Computed values

compound	space group	functional	result
AgF	P6$_{3}$/mmc	r2SCAN meta-GGA	electron density of states mass 0.41 m_e; effective density of conduction states at 300 K 6.7e+18 per cm³; distance to the next conduction band 4.10 eV; hole mass 3.0 m_e; hole density of states mass 15 m_e; effective density of valence states at 300 K 1.4e+21 per cm³
InZnNaCl$_{6}$	P$\bar{3}$1c	r²SCAN+rVV10	electron density of states mass 0.58 m_e; effective density of conduction states at 300 K 1.1e+19 per cm³; distance to the next conduction band 0.27 eV; hole mass 5.0 m_e; hole density of states mass 14 m_e; effective density of valence states at 300 K 1.3e+21 per cm³
Tl3Cu3V2S8	C2	r2SCAN meta-GGA	electron density of states mass 7.6 m_e; effective density of conduction states at 300 K 5.3e+20 per cm³; distance to the next conduction band 0.01 eV; hole mass 1.9 m_e; hole density of states mass 3.5 m_e; effective density of valence states at 300 K 1.7e+20 per cm³
FeMnSr$_{3}$O$_{7}$	I4mm	r²SCAN+U	electron density of states mass 1.5 m_e; effective density of conduction states at 300 K 4.6e+19 per cm³; distance to the next conduction band of its spin 0.14 eV; distance to the conduction bottom of the other spin 0.22 eV; hole mass 0.51 m_e; hole density of states mass 1.4 m_e
Ac$_{2}$BaH$_{8}$	Immm	r2SCAN meta-GGA	electron density of states mass 2.9 m_e; effective density of conduction states at 300 K 1.2e+20 per cm³; distance to the next conduction band 1.75 eV; hole mass 0.70 m_e; hole density of states mass 1.2 m_e; effective density of valence states at 300 K 3.5e+19 per cm³
C$_{8}$H$_{18}$S$_{2}$Te	C2/c	r²SCAN+rVV10	electron density of states mass 4.2 m_e; effective density of conduction states at 300 K 2.1e+20 per cm³; distance to the next conduction band 0.63 eV; hole mass 19 m_e; hole density of states mass 8.9 m_e; effective density of valence states at 300 K 6.7e+20 per cm³
BeZnS$_{2}$	I$\bar{4}$2d	r2SCAN meta-GGA	electron density of states mass 0.43 m_e; effective density of conduction states at 300 K 7.2e+18 per cm³; distance to the next conduction band 0.58 eV; hole mass 0.79 m_e; hole density of states mass 1.4 m_e; effective density of valence states at 300 K 4.1e+19 per cm³
InTlCs$_{2}$Br$_{6}$	Fm$\bar{3}$m	r²SCAN+rVV10	electron density of states mass 0.78 m_e; effective density of conduction states at 300 K 1.7e+19 per cm³; distance to the next conduction band 3.17 eV; hole mass 0.60 m_e; hole density of states mass 2.1 m_e; effective density of valence states at 300 K 7.6e+19 per cm³
C$_{16}$H$_{11}$Cl$_{2}$NO$_{4}$	P$\bar{1}$	r²SCAN+rVV10	electron density of states mass 7.7 m_e; effective density of conduction states at 300 K 5.3e+20 per cm³; distance to the next conduction band 0.01 eV; hole mass 12 m_e; hole density of states mass 10 m_e; effective density of valence states at 300 K 8.2e+20 per cm³
Rb3Sb2Br9	P-3m1	r²SCAN+rVV10	electron density of states mass 0.85 m_e; effective density of conduction states at 300 K 2e+19 per cm³; distance to the next conduction band 0.26 eV; hole mass 0.85 m_e; hole density of states mass 2.0 m_e; effective density of valence states at 300 K 7.1e+19 per cm³
Cr$_{3}$AgO$_{8}$	C2/m	r²SCAN+U	electron density of states mass 11 m_e; effective density of conduction states at 300 K 9e+20 per cm³; distance to the next conduction band of its spin 0.01 eV; hole mass 5.5 m_e; hole density of states mass 6.8 m_e; effective density of valence states at 300 K 4.4e+20 per cm³
MgAcON	Pca2$_{1}$	r2SCAN meta-GGA	electron density of states mass 1.8 m_e; effective density of conduction states at 300 K 6.2e+19 per cm³; distance to the next conduction band 0.45 eV; hole mass 0.84 m_e; hole density of states mass 1.8 m_e; effective density of valence states at 300 K 5.8e+19 per cm³
NbLiO$_{3}$	Amm2	r2SCAN meta-GGA	electron density of states mass 1.6 m_e; effective density of conduction states at 300 K 5e+19 per cm³; distance to the next conduction band 1.69 eV; hole mass 1.7 m_e; hole density of states mass 4.6 m_e; effective density of valence states at 300 K 2.5e+20 per cm³
RhCs$_{2}$Br$_{2}$F$_{4}$	I4/mmm	r²SCAN+rVV10	electron density of states mass 10 m_e; effective density of conduction states at 300 K 8.3e+20 per cm³; distance to the next conduction band of its spin 1.48 eV; distance to the conduction bottom of the other spin 1.05 eV; hole mass 2.5 m_e; hole density of states mass 2.5 m_e
PuAcNa$_{2}$Se$_{4}$	P2/m	r²SCAN+rVV10	electron density of states mass 8.6 m_e; effective density of conduction states at 300 K 6.3e+20 per cm³; distance to the next conduction band of its spin 0.00 eV; distance to the conduction bottom of the other spin 0.96 eV; hole mass 6.0 m_e; hole density of states mass 2.6 m_e
kesterite ZnAg$_{2}$SiSe$_{4}$	-	r2SCAN meta-GGA	electron density of states mass 0.14 m_e; effective density of conduction states at 300 K 1.4e+18 per cm³; distance to the next conduction band 1.31 eV; hole mass 1.1 m_e; hole density of states mass 3.8 m_e; effective density of valence states at 300 K 1.8e+20 per cm³
PrGa$_{3}$B$_{4}$O$_{12}$	R32	r2SCAN meta-GGA	electron density of states mass 0.63 m_e; effective density of conduction states at 300 K 1.3e+19 per cm³; distance to the next conduction band 0.56 eV; hole mass 5.3 m_e; hole density of states mass 6.9 m_e; effective density of valence states at 300 K 4.5e+20 per cm³
NpBa$_{2}$Cs$_{3}$S$_{6}$	C2/m	r²SCAN+rVV10	electron density of states mass 7.3 m_e; effective density of conduction states at 300 K 4.9e+20 per cm³; distance to the next conduction band of its spin 0.00 eV; hole mass 10 m_e; hole density of states mass 9.2 m_e; effective density of valence states at 300 K 7e+20 per cm³
Na2IrAgH6	P-3m1	r2SCAN meta-GGA	electron density of states mass 1.2 m_e; effective density of conduction states at 300 K 3.1e+19 per cm³; distance to the next conduction band 1.62 eV; hole mass 1.5 m_e; hole density of states mass 2.6 m_e; effective density of valence states at 300 K 1.1e+20 per cm³
VSc$_{3}$Na$_{4}$O$_{8}$	R$\bar{3}$m	r²SCAN+U	electron density of states mass 4.5 m_e; effective density of conduction states at 300 K 2.4e+20 per cm³; distance to the next conduction band of its spin 0.92 eV; hole mass 7.4 m_e; hole density of states mass 14 m_e; effective density of valence states at 300 K 1.3e+21 per cm³
C$_{10}$H$_{12}$F$_{8}$	P2$_{1}$/c	r²SCAN+rVV10	electron density of states mass 3.7 m_e; effective density of conduction states at 300 K 1.8e+20 per cm³; distance to the next conduction band 0.00 eV; hole mass 4.4 m_e; hole density of states mass 4.8 m_e; effective density of valence states at 300 K 2.7e+20 per cm³
Ba3SiN3H	Cmce	r2SCAN meta-GGA	electron density of states mass 4.1 m_e; effective density of conduction states at 300 K 2.1e+20 per cm³; distance to the next conduction band 0.00 eV; hole mass 1.6 m_e; hole density of states mass 3.4 m_e; effective density of valence states at 300 K 1.6e+20 per cm³
Pr4O4(AsO4)Br	#84	r2SCAN meta-GGA	electron density of states mass 0.47 m_e; effective density of conduction states at 300 K 8.1e+18 per cm³; distance to the next conduction band 0.36 eV; hole mass 4.9 m_e; hole density of states mass 12 m_e; effective density of valence states at 300 K 1e+21 per cm³
KAgGaF6	C2	r2SCAN meta-GGA	electron density of states mass 7.8 m_e; effective density of conduction states at 300 K 5.5e+20 per cm³; distance to the next conduction band of its spin 4.34 eV; distance to the conduction bottom of the other spin 3.81 eV; hole mass 10 m_e; hole density of states mass 6.7 m_e